First-principles data

## Ag$_{2}$MnCr$_{2}$Se$_{6}$ in C2/m, (13-1) surface plane, outermost layer AgSe$_{3}$, subsurface MnCr$_{2}$, from the bulk band edges
DFT (r2SCAN) results
IP: 5.33 eV

## scheelite-type KTcO4 in I41/a, (101) surface, ending in K over O, from the bulk band edges
DFT (r2SCAN) results
IP: 6.94 eV

## Sr2ZnN2 in I4/mmm, (101) surface, ending in Sr over N, from the bulk band edges
hybrid DFT (HSE06) results
IP: 2.17 eV

## MgIn2O4 in P4122, (001) surface, ending in half a plane of In over O, MgInO3, In, MgInO3, O, In and MgInO4, from the bulk band edges
hybrid DFT (HSE06) results
IP: 7.10 eV